{"compound": "Cu2 O2 S2 Sr2 Zn1 (001) surface", "space_group": "I4/mmm", "system": "top layer a half-occupied layer of Cu, then S", "method": "DFT (r2SCAN)", "surface energy σ [J m-2]": 0.9}
{"compound": "B4 zinc oxide", "system": "S-on-O substitution (S_{O})", "method": "PBE0", "remark": "the host may rearrange around S_O(+2)", "metastable E(+1/+2) - E_VBM [eV]": 0.58}
{"compound": "As1 P3 Si2 Zn2", "space_group": "C2", "system": "As vacancy (V_{As})", "method": "r2SCAN with HSE06 band edges", "number of singly occupied orbitals in the +1 charge state": 0.00, "number of singly occupied orbitals in the 0 charge state": 1, "number of singly occupied orbitals in the -1 charge state": 0.00}
{"compound": "ZrxTe1−xSe2 (x = 0.926)", "space_group": "P-3m1", "system": "chemically disordered alloy", "method": "r2SCAN+rVV10", "mixing enthalpy ΔH_mix [meV atom⁻¹]": 4.1, "interaction parameter of mixing Ω_mix [eV per shared site]": 0.181, "calculated density [g/cm3]": 5.40, "excess volume over the linear Vegard interpolation between end members [%]": 0.3}
{"compound": "IrP3O9", "space_group": "P-1", "system": "(01-1) surface, ending in O over P, from the bulk band edges", "method": "hybrid DFT (HSE06)", "IP [eV]": 8.4}
{"compound": "CsLa(SO4)2", "space_group": "P21/c", "system": "(10-1) surface, ending in half a plane of O over half a plane of O, half a plane of O, S, half a plane of O, CsLaO, S, O, O, O, O, O, O, S, CsLaO and 2 O", "method": "DFT (r2SCAN)", "occupied surface-state energy relative to the VBM [eV]": 0.58, "isotropic surface stress f (tensile positive) [N/m]": 0.4}
{"compound": "melilite-type Dy2Be2GeO7 (101) surface", "system": "top layer BeO (out of BeO2), then O (out of BeO2) and DyO, from the bulk band edges", "method": "DFT (r2SCAN)", "remark": "4f levels left out", "IP [eV]": 7.5}
{"compound": "polar orthorhombic zirconia", "system": "N-on-O substitution (N_{O}), Wyckoff position 4a (0.13, 0.43, 0.36)", "method": "hybrid DFT (HSE06)", "remark": "further charges may be stable", "E(-1/0) - E_VBM [eV]": 2.18, "E_CBM - E(-1/0) [eV]": 3.32}
{"compound": "Ga2 In6 O8 Pt1 (110) surface", "space_group": "Fm-3m", "system": "top layer a half-occupied layer of In, then 2 O, from the bulk band edges", "method": "hybrid DFT (HSE06)", "IP [eV]": 4.9}
{"compound": "monoclinic silicon pyrophosphate (100) surface", "system": "top layer 2 O, then O and O, from the bulk band edges", "method": "hybrid DFT (HSE06)", "IP [eV]": 10.3}
{"compound": "ZnGe(As1−xPx)2 (x = 0.75)", "space_group": "I-42d", "system": "chemically disordered alloy", "method": "hybrid DFT (HSE06)", "calculated E_gap [eV]": 1.8}
{"compound": "tetragonal lanthanum oxyfluoride (100) surface", "system": "top layer LaOF, then LaOF", "method": "DFT (r2SCAN)", "occupied surface-state energy relative to the VBM [eV]": 0.15, "isotropic surface stress f (tensile positive) [N/m]": 0.8}
{"compound": "Ba3 Br1 In1 Se4", "space_group": "I4/mcm", "system": "vanadium-on-In substitution", "method": "hybrid DFT (HSE06)", "E(+1/+2) - E_VBM [eV]": 0.40, "E_CBM - E(+1/+2) [eV]": 2.75, "E(0/+1) - E_VBM [eV]": 0.93, "E_CBM - E(0/+1) [eV]": 2.22, "E(-1/0) - E_VBM [eV]": 2.35, "E_CBM - E(-1/0) [eV]": 0.80}
{"compound": "Cu1 S3 Sb1", "space_group": "R-3", "system": "native Cu interstitial (Cu_{i}), growth conditions most conducive to defect formation", "method": "r2SCAN+rVV10 with HSE06 band edges", "remark": "further charges may be stable", "formation energy (charge +1, Fermi level at VBM) [eV]": -0.39, "formation energy (charge -1, Fermi level at VBM) [eV]": 1.25}
{"compound": "stannite Cu2MnSnS4", "space_group": "I-42m", "method": "DFT (r2SCAN)", "heat of formation [eV atom⁻¹]": -0.6}
{"compound": "Ag1 B1 Se2", "space_group": "I-42d", "system": "As-on-Se substitution (As_{Se}), growth conditions most conducive to defect formation", "method": "r2SCAN with HSE06 band edges", "formation energy (charge +1, Fermi level at VBM) [eV]": 1.47, "formation energy (charge 0, Fermi level at VBM) [eV]": 1.35, "formation energy (charge -1, Fermi level at VBM) [eV]": 2.30}
{"compound": "Nd2CoMnO6", "space_group": "P21/c", "system": "(10-1) surface, ending in O over O and O", "method": "r2SCAN+U", "remark": "4f levels left out", "offset of the empty surface band minimum below the bulk CBM [eV]": 0.62, "isotropic surface stress f (tensile positive) [N/m]": 1.2}
{"compound": "AlB2-type scandium diboride", "system": "dilute Ni impurity", "method": "DFT (r2SCAN)", "remark": "it replaces Sc; with a chemical potential of -2.66 eV for the replaced atom", "dissolution energy from the elemental solute [eV]": 0.59}
{"compound": "theta-alumina", "system": "N–N complex (N_{O}–N_{O})", "method": "DFT (r2SCAN)", "E(+2/+3) - E_VBM [eV]": 0.17, "E(0/+2) - E_VBM [eV]": 0.66, "E(-2/0) - E_VBM [eV]": 3.06}
{"compound": "Au", "space_group": "Fm-3m", "system": "O migration by the interstitial mechanism, fcc", "method": "DFT (r2SCAN)", "ΔEm for 3D migration [eV]": 0.55}
{"compound": "Hf3ZrO8", "space_group": "P-1", "system": "Nb on Hf's site, site 2i at 0.22 0.21 0.98", "method": "r2SCAN with HSE06 band edges", "remark": "further charges may be stable", "ZPL position for hole capture by a center of charge 0 [eV]": 3.68, "relaxation energy E_rel (hole capture, initial charge 0) [eV]": 0.81, "mean phonon energy of the q → q + 1 hole-capture transition with q = 0 [meV]": 79, "lower limit of the Huang-Rhys parameter for hole capture at q = 0": 10.2, "luminescence band maximum for radiative capture of a hole by the defect with charge 0 [eV]": 2.87, "emission linewidth at 300 K for hole capture by the 0 charge state [eV]": 0.62}
{"compound": "Cu1 In1 Ni1 Ti1 (100) surface", "space_group": "F-43m", "system": "top layer a half-occupied layer of NiCu, then TiIn", "method": "DFT (r2SCAN)", "surface energy σ [J m-2]": 2.1}
{"compound": "Ag2 Cd1 O4", "space_group": "I4_1/a", "system": "In-on-Cd substitution (In_{Cd})", "method": "DD-RSH-CAM", "remark": "further charges may be stable", "E(0/+1) - E_VBM [eV]": 2.19, "E_CBM - E(0/+1) [eV]": 0.39}
{"compound": "β-tellurium dioxide (010) surface", "space_group": "Pbca", "system": "top layer O, then Te, O and O, from the bulk band edges", "method": "r2SCAN+rVV10", "E_vac − E_CBM [eV]": 3.9}